Calculated properties

- tetragonal MoSi2 (001)/trigonal BaMg2As2 (0001), coincidence cell 2: r2SCAN+rVV10 minimum distance across the interface d_min 2.50 Å, potential step due to the interface dipole 1.32 eV